reduced-density amorphous InGaZnO4 (ρ = 5.24 g cm⁻³), O atom (neighbours Zn at 1.95 Å (which has 4 O), Zn at 1.96 Å (3 O), Zn at 2.05 Å (3 O), In at 2.13 Å (5 O); 3.35 Å from the defect) at an O vacancy (charge 0; the missing O was bonded to 1 In and 2 Zn; nearest metals Zn at 1.6 Å, In at 1.8 Å, Zn at 2.1 Å, Zn at 3.8 Å and In at 4.0 Å), smeared by 1 eV, energy axis anchored to the peak position measured for ZnO
functional: r²SCAN with a full core hole
remark: such values missed their lab check; a learned potential made the glass
onset of the O K-edge absorption (where the cross-section reaches 0.25 Mb): 531.72 eV
centroid of the O K-edge absorption (over 528 to 548 eV): 538.71 eV
peak energy of the O K-edge absorption (1st of 4 peaks): 533.8 eV
peak energy of the O K-edge absorption (2nd of 4 peaks): 538.6 eV
peak energy of the O K-edge absorption (3rd of 4 peaks): 539.8 eV
peak energy of the O K-edge absorption (4th of 4 peaks): 544.6 eV

amorphous In-Ga-Zn oxide (In:Ga:Zn = 1:4:1), O atom (neighbours Ga at 1.81 Å (which has 4 O), Zn at 2.03 Å (4 O), In at 2.12 Å (6 O)), defect-free, quenched sample 6, 1 eV broadening, energy scale calibrated to ZnO's measured peak
functional: r²SCAN with a full core hole
remark: such values missed their lab check; a learned potential made the glass
onset of the O K-edge absorption (where the cross-section reaches 0.25 Mb): 531.90 eV
centroid of the O K-edge absorption (over 528 to 548 eV): 538.43 eV
peak energy of the O K-edge absorption (1st of 2 peaks): 533.5 eV
peak energy of the O K-edge absorption (2nd of 2 peaks): 538.0 eV

amorphous Ga-Zn-O with Ga:Zn = 2:1, O atom (neighbours Ga at 1.82 Å (which has 4 O), Ga at 1.94 Å (4 O), Ga at 1.95 Å (4 O); 1.69 Å from the defect) at an O vacancy (charge +2; the missing O was bonded to 2 Ga and 1 Zn; nearest metals Ga at 1.9 Å, Ga at 2.1 Å, Zn at 2.5 Å, Ga at 3.4 Å and Ga at 3.5 Å), smeared by 1 eV, energy axis anchored to the peak position measured for ZnO
functional: r²SCAN with half a core hole
remark: such values missed their lab check; a learned potential made the glass
onset of the O K-edge absorption (where the cross-section reaches 0.25 Mb): 533.15 eV
centroid of the O K-edge absorption (over 528 to 548 eV): 539.01 eV
peak energy of the O K-edge absorption (1st of 2 peaks): 535.3 eV
peak energy of the O K-edge absorption (2nd of 2 peaks): 540.5 eV

amorphous In-Ga-Zn oxide (In:Ga:Zn = 2:3:1), O atom (neighbours Ga at 1.91 Å (which has 5 O), Zn at 1.95 Å (4 O), Zn at 1.98 Å (4 O), In at 2.20 Å (6 O)), defect-free, quenched sample 3, 1 eV broadening, energy scale calibrated to ZnO's measured peak
functional: r²SCAN with a full core hole
remark: such values missed their lab check; a learned potential made the glass
onset of the O K-edge absorption (where the cross-section reaches 0.25 Mb): 532.77 eV
centroid of the O K-edge absorption (over 528 to 548 eV): 538.59 eV
peak energy of the O K-edge absorption (the only peak): 535.5 eV

amorphous In-Zn-O with In:Zn = 2:1, O atom (of a hydroxyl; neighbours In at 2.22 Å (which has 6 O), In at 2.25 Å (6 O), In at 2.37 Å (6 O); H at 0.983 Å; 0.98 Å from the defect) at interstitial H (charge +1; as a hydroxyl; nearest metals In at 2.7 Å, In at 2.8 Å, Zn at 2.8 Å, In at 2.9 Å and In at 3.1 Å), smeared by 1 eV, energy axis anchored to the peak position measured for ZnO
functional: r²SCAN with a full core hole
remark: such values missed their lab check; a learned potential made the glass
onset of the O K-edge absorption (where the cross-section reaches 0.25 Mb): 533.58 eV
centroid of the O K-edge absorption (over 528 to 548 eV): 539.17 eV
peak energy of the O K-edge absorption (1st of 2 peaks): 535.5 eV
peak energy of the O K-edge absorption (2nd of 2 peaks): 538.5 eV

amorphous Ga-Zn oxide (Ga:Zn = 1:5), O atom (neighbours Zn at 2.01 Å (which has 4 O), Zn at 2.01 Å (4 O), Zn at 2.02 Å (4 O), Zn at 2.06 Å (4 O)), defect-free, quenched sample 4, 1 eV broadening, energy scale calibrated to ZnO's measured peak
functional: LAK with a full core hole on r²SCAN geometries
remark: such values missed their lab check; a learned potential made the glass
onset of the O K-edge absorption (where the cross-section reaches 0.25 Mb): 531.96 eV
centroid of the O K-edge absorption (over 528 to 548 eV): 538.17 eV
peak energy of the O K-edge absorption (1st of 2 peaks): 534.3 eV
peak energy of the O K-edge absorption (2nd of 2 peaks): 544.3 eV